Computed values

As dangling bond backed by one each of As, Ga and In, with an O atom added, near the interface of Al2O3 on As-terminated In0.5Ga0.5As(001), 0.9 Å beneath the top (001) surface of In0.5Ga0.5As, As-terminated, in contact with Al2O3, interface 1 by HSE (remark: one site in one model; the passivant also bonds to other atoms) -> total spin magnetization in charge state -1 0.00 μ_B, closest-neighbor bond length of the O atom, to Al, charge state -1 1.827 Å, intrinsic atomic orbital charge, O atom, q = -1 -0.81 e
P vacancy with added H near the interface of Al2O3 on In-terminated InP(001), 2.0 Å inside InP from interface 1, the cation-terminated top InP (001) surface capped by Al2O3 by HSE (remark: one site in one model; its depth differs with its charge) -> total spin magnetization in charge state -1 1 μ_B, closest-neighbor bond length of the H atom, to In, charge state -1 1.845 Å, intrinsic atomic orbital charge, H atom, q = -1 -0.16 e, highest Hirshfeld atomic spin density, on In, q = -1 0.25 μ_B
Ga replacing Si near the interface of SiO2 on the polar GaN surfaces, 2.0 Å into amorphous SiO2 from interface 2 (N face, (000-1), of GaN), site bonded to 1 N + 3 O by HSE (remark: one site in one model) -> total spin magnetization in charge state 0 1 μ_B, closest-neighbor bond length of the Ga atom, to O, charge state 0 1.763 Å, intrinsic atomic orbital charge, Ga atom, q = 0 1.18 e, highest Hirshfeld atomic spin density, on N, q = 0 0.73 μ_B
S on O's site near the interface of amorphous HfO2 on monolayer MoS2, 6.0 Å into the amorphous HfO2 from interface 1, at a site bonded to 3 Hf by HSE06+D3(BJ) (remark: one site in one model) -> total spin magnetization in charge state +1 1 μ_B, closest-neighbor bond length of the S atom, to Hf, charge state +1 2.497 Å, intrinsic atomic orbital charge, S atom, q = +1 -0.12 e, highest Hirshfeld atomic spin density, on S, q = +1 0.61 μ_B